Task: estimate the HSE06 result for a (110) film of LaAgCu (~8 Å thick, indexed on the ordered crystal's axes, outermost La replaced by Sc).
Answer: work function 2.98 eV

Task: estimate the r²SCAN result for Cs2SnBrClI2 in C2/m.
Answer: energy of mixing from Cs2SnCl2I2 and Cs2SnBr2I2 in the I4/mmm structure 1.779 meV/atom

Task: estimate the r²SCAN+rVV10 result for a double perovskite La₂MnNiO₆(010) slab in P2₁/c (film thickness 5.4 Å).
Answer: electron affinity 4.67 eV

Task: estimate the r²SCAN result for the neutral P self-interstitial in triclinic MgCu₂P₂O₈ in P1 (26-atom cell, μi = μi(pure element)).
Answer: formation energy 2.81 eV

Task: estimate the r²SCAN result for Mg2Y2AgAu3 in I4mm.
Answer: density of states within about 0.4 eV of the Fermi level 0.487 states/eV per atom, shear modulus (Hill average) 31.08 GPa, Young's modulus (Hill average) 82.46 GPa, energy of mixing from MgYAu2 and MgYAg2 in the P4/mmm structure -7.522 meV/atom, Poisson's ratio (Hill average) 0.327 and longitudinal speed of sound in a polycrystal 3.596 km/s

Task: estimate the MEAM (force field) result for the (001) surface of PtCu8 in I4/mmm (3.6 Å film).
Answer: surface energy 1.47 J/m²

Q: What does r²SCAN+SOC give for Mo7Ni in Im-3m?
A: The density of states within about 0.4 eV of the Fermi level is 0.839 states/eV per atom.

Task: estimate the HISS result for the (11-20) surface of CsTlZn2Sb2 in P-3m1 (4.5 Å film).
Answer: calculated smallest direct gap 1.535 eV

Q: What does HSE06 give for a cubic CaAg₂In(110) slab in Fm3̄m (film thickness 7.3 Å)?
A: The calculated band gap is 0.00 eV.

Task: estimate the PBEsol result for Ga at the In position in tetragonal Mg₂Ag₂In in P4/mbm (1 out of 6).
Answer: substitution energy 0.27 eV

Task: estimate the PBEsol result for monoclinic Nb₂W₈Mo in C2/m.
Answer: elastic Debye temperature 375.9 K

Task: estimate the r²SCAN result for L21 Co₂MnGa.
Answer: magnetic moment 1.10 μB per atom
In the lab, Co2MnGa (Fm-3m) shows a saturation moment per atom of 1.02 μB.

Q: What does r²SCAN give for a tetragonal VNiGa(110) slab in I4mm (film thickness 11.3 Å)?
A: The work function is 4.49 eV.

Q: What does r²SCAN give for vanadium at the Mn position in tetragonal Ti₂MnFePt₂Ga₂ in P4̄m2 (1 out of 4) (remark: doubtful)?
A: The substitution energy is -0.43 eV.

Q: What does r²SCAN give for pyrochlore Lu₂Ti₂O₇?
A: The calculated widest gap near the Fermi level is 3.074 eV and the calculated gap between filled and empty levels is 3.074 eV.

Task: estimate the r²SCAN+rVV10 result for Al at the Mn position in tetragonal MnSe in I4̄m2 (1 out of 16) (remark: doubtful: the moment doesn't fit the electron count, so bands are partly filled on this k-mesh).
Answer: net spin moment of the cell 4.412 μB and largest spin moment on one atom 4.347 μB

Task: estimate the r²SCAN+D3(BJ)-ATM result for Na at the Lu position in zircon-type LuVO₄ in I4₁/amd (1 out of 6).
Answer: substitution energy 10.65 eV

Q: What does r²SCAN+SOC give for an orthorhombic Au₂GeSb(100) slab in Pmmn (film thickness 12.5 Å)?
A: The calculated band gap is 0.00 eV.

Task: estimate the HSE06 result for a neutral vacancy on the B sublattice in tetragonal BaRh₂B₂ in I4/mmm (25-atom cell, μi = μi(pure element)) (remark: doubtful: it includes the strain energy of another functional's geometry).
Answer: formation energy 1.74 eV

Task: estimate the rVV10 result for a neutral vacancy on the Pb sublattice (next to 3 S and 2 Te) in monoclinic Pb₆S₄SeTe in Cm (36-atom cell, μi = μi(pure element)).
Answer: formation energy 2.08 eV

Task: estimate the r²SCAN result for a tetragonal AgIn₄(110) slab in I4/mmm (film thickness 9.3 Å) (remark: doubtful).
Answer: density of states within about 0.2 eV of the Fermi level 0.435 states/eV per atom

Q: What does HSE06 give for orthorhombic HfTi₂Sb in Cmcm (remark: doubtful: it includes the strain energy of another functional's geometry)?
A: The formation energy is -0.48 eV per atom.

Q: What does DD-r²SCANH give for rhombohedral Ba₃P₂O₈ in R3̄m?
A: The calculated widest gap near the Fermi level is 8.884 eV and the calculated gap between filled and empty levels is 8.884 eV.

Q: What does r²SCAN give for a neutral vacancy on the Yb sublattice in MgCu2-type YbFe₂ (Yb-rich limit, 24-atom supercell)?
A: The formation energy is 1.24 eV.